Simulation summary

Calculations on an In atom (neighbours O at 2.10, 2.12, 2.13 and 2.23 Å; H at 1.84 Å; nearest metal In at 3.14 Å; 1.84 Å from the defect) at interstitial H (charge -1; as H on metal; nearest metals In at 1.8 Å, In at 2.0 Å, In at 3.1 Å, In at 3.2 Å and In at 3.2 Å) in In$_{2}$O$_{3}$ with an amorphous structure with LAK on r²SCAN geometries (remark: such values missed their lab check, which had only other elements; a learned potential made the glass; usually not the lowest form at this charge) yield a quadrupole coupling C_Q of ¹¹⁵In of 267 MHz and a field-gradient asymmetry η of 0.53.